Calculated properties

TASK predicts that an interstitial C defect in the near-interface region of a SiO2/4H-SiC(1-100) stack (1.1 Å into amorphous SiO2 from interface 1, bonded to 1 C + 1 O at charge +2 and to 1 O at charge -2) (remark: one site in one model; one charge is only metastable; includes a wider rearrangement of the stack; its rebonding leaves an atom further out short of a bond; the same calculation in HSE06 missed its lab check) has a thermodynamic charge-state transition energy (+2/+1) measured from the valence band top of 4H-SiC of -0.74 eV and a thermodynamic charge-state transition energy (-1/-2) measured from the valence band top of 4H-SiC of 3.01 eV.